First-principles data

| compound | symmetry | case | functional | remark | result | measured |
|---|---|---|---|---|---|---|
| BaCu2Se2 | Pnma | - | DFT (PBEsol) | - | effective mass of electrons 0.15 m₀ | - |
| HfZrTi2Si8 | Pm | - | DFT (PBEsol) | - | mean density of states in a window of roughly ±0.4 eV centred on EF 0.282 states/eV per atom | - |
| Ti2CdI4 | C2/m, #12 | - | DFT (PBEsol) | without LO-TO splitting | highest Γ-point phonon frequency 280 cm^-1 | - |
| Cs2Ag2HfSe4 | C222, #21 | - | DD-PBE0 | - | theoretical band gap Eg 3.1 eV | - |
| ilmenite-type LN | - | uniaxially strained by +0.75% along [1-100] | HSE06 hybrid DFT | - | theoretical Eg (direct) 5.590 eV; energy relative to the unstrained structure 0.238 meV/atom; uniaxial stress (+ tensile, − compressive) 1.166 GPa | unstrained LiNbO3 (R3c): smallest direct gap = 3.8 eV (single crystal, optical absorption) |
| Pb7SnS6Se2 | C2/m, #12 | (100) biaxial strain, ε∥ = -1.5%, ε⊥ = 0 | r2SCAN meta-GGA | - | energy relative to the unstrained structure 5.121 meV/atom; mean in-plane stress σ∥ (positive = tensile) -1.998 GPa | - |
| Ta3Ti3In2 | I4mm, #107 | - | MACE-MPA-0 (machine-learned potential) | - | volume 18 Å^3/atom | - |
| EuMg5 | P6/mmm, #191 | - | SevenNet-l3i5 (machine-learned potential) | - | min. optical phonon freq. at Γ (imag. as negative) 44.76 cm^-1 | - |
| PtPdAuGa | P4mm, #99 | - | vdW-DF2 | - | formation energy per atom -0.3 eV per atom | - |
| RbSeO2F | P21/m | +1.6% biaxial strain in the (001) plane | HSE06 hybrid DFT | - | lattice parameter along the a axis 4.733 Å; b-axis length 6.431 Å; lattice parameter c 7.551 Å; crystallographic density Dx 3.276 g cm⁻³; mean distance to the closest neighbouring atom 1.963 Å; shortest center-to-vertex distance in the F coordination polyhedron 1.862 Å | - |
| CaSc2Pt3 | P4/mmm, #123 | uniaxially strained by +3% along [001] | MACE-MPA-0 (machine-learned potential) | - | volume 19 Å^3/atom | - |
| SrAuBi | R3m, #160 | - | HSE06 hybrid DFT | doubtful: it includes the strain energy of another functional's geometry | formation energy per atom -0.8 eV per atom | - |
| TiMnCoGa | F-43m, #216 | (001) biaxial strain, ε∥ = -2.4%, ε⊥ = 0 | AM05 | - | mean density of states in a window of roughly ±0.2 eV centred on EF 1.018 states/eV per atom; average band velocity magnitude at EF 1.375 10⁵ m/s; spin polarisation near the Fermi level -87.12 %; max. atomic spin moment ms 0.798 μB | - |
| Nb3GaN | Cmcm, #63 | -0.8% (001) biaxial strain | r2SCAN meta-GGA | - | mean density of states in a window of roughly ±0.2 eV centred on EF 0.470 states/eV per atom; energy relative to the unstrained structure 2.276 meV/atom; mean in-plane stress σ∥ (positive = tensile) -3.191 GPa | - |
| RbLiCuP | P2_1/m, #11 | - | r2SCAN meta-GGA | - | mh* (harmonic average over directions) 0.297 m₀ | - |
| CaSn2 | R-3m, #166 | - | AM05 | - | mean density of states in a window of roughly ±0.2 eV centred on EF 0.218 states/eV per atom; average band velocity magnitude at EF 4.768 10⁵ m/s | - |
| SnSe (tin(II) selenide) | I4/m, #87 | -1.6% (001) biaxial strain | DFT (PBEsol) | - | effective mass of electrons 0.39 m₀ | - |
| V2MnIr9 | P4/mmm, #123 | - | DFT (PBEsol) | not the ground state | elastic tensor component C13 228.6 GPa; elastic tensor component C33 555.7 GPa; elastic tensor component C44 270.8 GPa; max. atomic spin moment ms 2.855 μB; Poisson's ratio (Voigt–Reuss–Hill average) 0.230; polycrystalline longitudinal sound velocity 5.764 km/s | - |
| Cu2HgSnS3Te | Cm, #8 | sheared by +1.8% between the [001] and [010] axes | PET-OMat-S (machine-learned potential) | - | energy relative to the unstrained structure 0.572 meV/atom; shearing stress 0.427 GPa | - |
| Ti4PtS10 | C2/m, #12 | in the unit cell of Sn4PtS10 | r2SCAN+rVV10 | - | mean distance to the closest neighbouring atom 2.424 Å; mean Ti-site bond distance (CN = 6) 2.481 Å | - |
| SnGe4Te5 | Cm | +1% uniaxial strain along [100] | DFT-LDA | - | mh* (harmonic average over directions) 0.075 m₀ | - |
| Cu3AsS2Se2 | Fmm2, #42 | +1.6% (100) biaxial strain | DFT (PBEsol) | - | volume 20 Å^3/atom | - |
| Y4AuAsSe2 | Imma, #74 | - | DFT (PBEsol) | - | volume 24 Å^3/atom | - |
| Ca3In2O6 | I4/mmm, #139 | - | r2SCAN meta-GGA | - | theoretical band gap Eg 1.5 eV | - |
| Cs2PdZnBr6 | I4/mmm, #139 | - | HSE06 hybrid DFT | - | photon energy at which the absorption coefficient reaches 10 μm⁻¹ 2.995 eV; spectral reflectance at 589 nm 11.87 %; real refractive index (589 nm) 2.051; extinction coefficient at 589 nm 0.000; real refractive index (193 nm) 1.970; extinction coefficient at 193 nm 0.184 | - |
| MnCo | Cmmm, #65 | - | PBEsol+DMFT | not the ground state | theoretical band gap Eg 0.0 eV | - |
| Ba2TiSnO6 | Fm-3m | -0.75% biaxial strain in the (001) plane | DFT (PBEsol) | - | min. optical phonon freq. at Γ (imag. as negative) 112.3 cm^-1; mean clamped-ion dielectric constant 5.292; directionally averaged long-wavelength refractive index 2.300; birefringence (ne − no) -0.002 | - |
| Cu2BiAlSe4 | I-42m, #121 | - | SevenNet-0 (machine-learned potential) | - | elastic tensor component C44 15.08 GPa; Poisson's ratio (Voigt–Reuss–Hill average) 0.389; polycrystalline longitudinal sound velocity 3.385 km/s; polycrystalline shear wave velocity 1.442 km/s; ΘD (elastic) 165.8 K | - |
| Zr4C2PO | R-3m, #166 | - | DFT (PBEsol) | - | formation energy per atom -1.5 eV per atom | - |
| BaLaMn2S5 | P4/mmm, #123 | +0.75% (001) biaxial strain | OFR2 | - | mean density of states in a window of roughly ±0.2 eV centred on EF 0.209 states/eV per atom; spin polarisation near the Fermi level 47.71 %; max. atomic spin moment ms 3.908 μB | - |
| YO3 | Cmcm, #63 | - | MACE-MPA-0 (machine-learned potential) | - | formation energy per atom -2.2 eV per atom | - |
| Rh2B3 | P6_3/mmc, #194 | - | MS-B86bl | - | volume 10 Å^3/atom | - |